## lone molybdenum atom on a free-standing one-layer 1H-WS2 membrane with one vacant S column (two S atoms missing)
rev-vdW-DF2 on r2SCAN+rVV10 geometries results
remark: the same calculation in r2SCAN+rVV10 missed its lab check
Eb at the lowest-energy site, relative to the free atom (positive = bound): 3.88 eV
transition-state energy for penetration relative to the free atom: -0.70 eV
relative energy of the deepest site (zero: adatom on pristine sheet): -2.90 eV
ΔETS for passing through the sheet (ref. adatom on pristine sheet): 0.28 eV

## gaseous PtCl(CO), name: carbonylchloroplatinum
ωB97X-D3(BJ) results
Hirshfeld charge on Pt: 0.33 e
Hirshfeld charge on Cl: -0.34 e
total Hirshfeld charge of the carbon monoxide ligand: 0.00 e
Hirshfeld spin population ρ_spin(Pt): 0.93
Hirshfeld spin population ρ_spin(Cl): 0.03
Hirshfeld Nα − Nβ for the carbonyl ligand: 0.04

## non-crystalline InGaZnO4 formed by cooling at 3 kelvin per picosecond, O atom (bonded to 1 Ga and 3 Zn; 2.73 Å from the defect) at interstitial H (charge -1; as H on metal; nearest metals Ga at 1.7 Å, Zn at 1.8 Å, Ga at 2.5 Å, In at 2.9 Å and In at 3.2 Å)
DFT-r2SCAN results
remark: not checked against measurements; a learned potential made the glass; usually not the lowest form at this charge; without the cell's charged background, about 0.2 eV higher per unit of positive charge; with the core hole its sign may differ
O 1s binding energy shift without final-state effects, relative to the O average in the defect-free film: -0.32 eV
initial-state ΔBE(O 1s) vs. the same atom without the defect: -0.04 eV

## the Σ5 (210)[001] symmetric tilt grain boundary in fcc Cu, pulled along its normal at 0 K with the lateral lattice held, 30-site bicrystal 3.6 Å across at its narrowest with boundaries 12 Å apart, 450 eV cutoff
RPBE results
remark: not checked against measurements; usually a few % past an instability
ideal tensile strength σ_max (peak normal stress): 14.8 GPa

## bare α-Al2O3(0001), ordered monolayer of the amine C4H11N (R-NH2 → RNH2*, R = butyl), 2.56 molecules per nm², 1 per cell
rev-vdW-DF2 results
remark: this kind of calculation missed its lab check; such tilts were far too large
tail tilt angle θ from the surface normal: 84 deg

## amorphous mixed oxide of indium, gallium and zinc in the atomic proportions 1:1:4, metal atom (of those within 4 Å) whose 1s level changes most at interstitial H (charge +1)
r2SCAN ΔSCF results
remark: not checked against measurements; a learned potential made the glass; without the cell's charged background, about 0.2 eV higher per unit of positive charge; some sites include a lasting rearrangement of the glass
Zn 2p BE shift vs. the defect-free film's Zn mean (average of 8 Zn sites): 0.09 eV
lower end of the range of Zn 2p binding-energy shifts ΔEb at 8 Zn sites (zero at the Zn mean of the film without defects): -0.53 eV
highest zinc 2p binding-energy shift among the 8 sites occupied by zinc, with that element's mean in the defect-free film taken as zero: 0.84 eV

## InAs (indium monoarsenide) (F-43m), germanium on an arsenic site at an antiphase domain boundary lying on (110), after shear displacement parallel to the boundary plane, starting from the ideal structure, defect charge q = -1
DFT-r2SCAN results
Bader charge of Ge at the site nearest the fault plane: -0.27 e
distance between germanium and its closest atom, for Ge on the site nearest the fault plane: 2.458 Å
net atomic charge of Ge from Bader analysis, far from the fault: -0.55 e
nearest-neighbor distance of Ge far from the fault: 2.586 Å

## amorphous In-Ga-Zn oxide (In:Ga:Zn = 1:1:2), Ga atom (neighbours O at 1.82, 1.83, 1.85 and 1.91 Å; nearest metal Ga at 2.91 Å; 2.4 Å from the defect) at interstitial H (charge +1; as a hydroxyl; nearest metals Ga at 2.4 Å, Ga at 2.6 Å, In at 2.8 Å, Zn at 3.1 Å and In at 3.3 Å)
LAK ΔSCF on r2SCAN geometries results
remark: not checked against measurements; a learned potential made the glass; without the cell's charged background, about 0.2 eV higher per unit of positive charge
ΔEB(Ga 2p) with respect to the pristine-film Ga average: 0.27 eV

## wurtzite GaN with Sc on 16.7% of the cation sites, (0001) film at -2% biaxial strain, one quasi-random Ga40Sc8N48 cell, uniform polarization reversal through the layered hexagonal structure
DFT (LDA) results
spontaneous polarisation along c, taken as half the switched charge: 137.8 μC/cm2

## CH3C(CH2)CH2* on Ru(10-11)
rev-vdW-DF2 results
net Bader charge of the adsorbate: -0.43 e
ΔΦ upon adsorption (1 adsorbate per 0.93 nm²): -0.92 eV
top harmonic vibrational frequency of the adsorbed species: 3022 cm^-1

## second transition state in the aqueous oxidation of the Ge-H bond of GeH(SiH3)F-H (a cluster model of SiGe) by HO2⁻, 3 further explicit waters, etchant at 1 mol/L, multistep oxidation; at this point: H-O forms, Ge-H breaks, O-O breaks and H transfer
ωB97M-V/SMD//B3LYP-D4 results
remark: probably too high, as this functional overestimates saddles with a long O-O bond
Wiberg bond order (WBO) of the germanium–hydrogen bond to the leaving group: 0.54
IAO atomic charge at the Ge centre: 0.84 e
q_IAO(leaving H): -0.09 e

## Ti2CN (I4_1/amd), Ag at the N position, ordered alloy
RPBE on r2SCAN geometries results
remark: not checked against measurements
solution energy of Ag relative to bulk Ag and N2: 7.00 eV